First-principles data

compound, symmetry, case, functional, result
D022 Al₃V, -, "iridium replacing vanadium, 1 in every 9 substituted", r²SCAN, density of electronic states g(E) within roughly 0.4 eV on either side of the Fermi level 0.271 states/eV per atom
trigonal Ga₂Nb₄BC, "P-31m, no. 162", -, optB86b-vdW, density of electronic states g(E) within roughly 0.4 eV on either side of the Fermi level 0.376 states/eV per atom
cubic Ir₆ScYB, "F-43m, no. 216", -, HSE06, density of electronic states g(E) within roughly 0.4 eV on either side of the Fermi level 0.338 states/eV per atom; polycrystalline shear modulus in the Voigt-Reuss-Hill approximation 146.9 GPa; modulus of elasticity (Hill average) 371.4 GPa; largest normal-mode wavenumber at the simulation cell's Brillouin-zone center 651.7 1/cm; ΔE_mix vs. Fm-3m Sc₂Ir₆B and Fm-3m Y₂Ir₆B 11.50 meV/atom; Voigt-Reuss-Hill Poisson ratio ν_VRH 0.264
monoclinic SnCu₂Te₃, "Cm, no. 8", -, PBEsol, density of electronic states g(E) within roughly 0.4 eV on either side of the Fermi level 0.236 states/eV per atom